DFT results

With GGA-PBE, we obtain for K2TaVO6 (space group P4mm) a crystal density of 4.516 g/cm3, a mean nearest-neighbour (NN) spacing of 2.029 Å, a cell length a of 3.739 Å, a cell length c of 10.68 Å and an average of the 6 shortest interatomic distances from the V site of 2.156 Å. With PBE+D3(BJ), we obtain for ordered AlSe<sub>0.75</sub>S<sub>0.25</sub> (space group #156) a crystal density of 3.293 g/cm3, a mean nearest-neighbour (NN) spacing of 2.418 Å, a cell length a of 3.685 Å, a cell length c of 16.16 Å and an average of the 4 shortest interatomic distances from the Al site of 2.454 Å. With GGA-PBE, we obtain for LiPbI<sub>3</sub> (space group #221) a crystal density of 3.868 g/cm3, a mean nearest-neighbour (NN) spacing of 3.435 Å, a cell length a of 6.345 Å and an average of the 12 shortest interatomic distances from the Li site of 4.486 Å. With rev-vdW-DF2, we obtain for SnSe (space group #129) a crystal density of 5.969 g/cm3, a mean nearest-neighbour (NN) spacing of 2.890 Å, a cell length a of 5.155 Å, a cell length c of 4.139 Å and an average of the 4 shortest interatomic distances from the Se site of 2.890 Å. Measurements on SnSe (orthorhombic, Pnma) find a density of 6.18 g/cm³.